Mg4RhPtGe2 (P-6m2)
functional: DFT (r2SCAN)
field gradient Vzz (Pt): 10.4 ×10²¹ V/m²
field gradient's asymmetry (Pt): 0.00